Calculated properties

An O atom (bonded to 1 In and 3 Ga; 2.76 Å from the defect) at an O vacancy holding one H (charge +1; as H on metal; the missing O was bonded to 1 In and 2 Ga; nearest metals Ga at 1.7 Å, In at 2.0 Å, Ga at 2.8 Å, Ga at 2.9 Å and Ga at 3.3 Å) in In-Ga-Zn oxide (amorphous, 2:3:1 metal atomic ratio) was studied in DFT (r2SCAN) (remark: not checked against measurements; a learned potential made the glass; without the cell's charged background, about 0.2 eV higher per unit of positive charge; with the core hole its sign may differ), where its initial-state O 1s core-level binding energy shift relative to the O average in the defect-free film equals 0.68 eV and its O 1s BE shift (initial state only, same atom, defective minus pristine) equals 0.05 eV. An O atom (bonded to 1 In and 2 Ga; 3.75 Å from the defect) at interstitial H (charge -1; as a hydroxyl; nearest metals Zn at 2.5 Å, In at 2.7 Å, Ga at 2.9 Å, In at 3.0 Å and In at 3.0 Å) in amorphous InGaZnO4 (cooled at 270 K/ps) was studied in DFT (r2SCAN) (remark: not checked against measurements; a learned potential made the glass; it may ionize in a larger cell; metals trap two of the electrons, and in HSE06 such forms are almost never as stable as charge +1; without the cell's charged background, about 0.2 eV higher per unit of positive charge; with the core hole its sign may differ), where its initial-state O 1s core-level binding energy shift relative to the O average in the defect-free film equals 0.12 eV and its O 1s BE shift (initial state only, same atom, defective minus pristine) equals 0.03 eV. An O atom (neighbours Ga at 1.82 Å (which has 4 O), Ga at 1.91 Å (4 O), Ga at 2.06 Å (6 O); 2.67 Å from the defect) at an O vacancy (charge 0; the missing O was bonded to 3 Ga; nearest metals Ga at 1.6 Å, Ga at 1.6 Å, Ga at 2.3 Å, Ga at 3.3 Å and Ga at 3.7 Å) in amorphous Ga-Zn-O with Ga:Zn = 5:1 was studied in DFT (r2SCAN) (remark: not checked against measurements; a learned potential made the glass; with the core hole its sign may differ), where its initial-state O 1s core-level binding energy shift relative to the O average in the defect-free film equals 0.07 eV and its O 1s BE shift (initial state only, same atom, defective minus pristine) equals 0.40 eV. Within DFT (r2SCAN), an O atom (of a hydroxyl; neighbours Ga at 1.89 Å (which has 5 O), Ga at 1.94 Å (5 O); H at 0.987 Å; 0.99 Å from the defect) at an O vacancy holding two H (charge +2; as one H on metal and a hydroxyl; the missing O was bonded to 1 Ga and 3 Zn; nearest metals Ga at 1.7 Å, Zn at 2.1 Å, Zn at 2.2 Å, Zn at 2.7 Å and Ga at 3.0 Å) in amorphous In-Ga-Zn oxide (In:Ga:Zn = 1:3:2) (remark: not checked against measurements; a learned potential made the glass; includes a lasting rearrangement of the glass; without the cell's charged background, about 0.2 eV higher per unit of positive charge; with the core hole its sign may differ) is found to have an initial-state O 1s core-level binding energy shift relative to the O average in the defect-free film of 0.36 eV and an O 1s BE shift (initial state only, same atom, defective minus pristine) of 0.89 eV.